First-principles data

- amorphous-phase InGaZnO₄, O atom (neighbours Ga at 1.83 Å (which has 4 O), Ga at 1.92 Å (4 O), In at 2.28 Å (4 O); 2.8 Å from the defect) at an O vacancy (charge 0; the missing O was bonded to 2 In and 2 Ga; nearest metals In at 1.6 Å, Ga at 2.0 Å, Ga at 2.4 Å, In at 2.6 Å and Zn at 2.9 Å): r²SCAN with half a core hole (remark: such values missed their lab check; a learned potential made the glass) O K-edge absorption onset shift relative to the same atom without the defect -1.11 eV, change in oxygen K-edge X-ray absorption centroid energy from that of the same atom without the defect -0.40 eV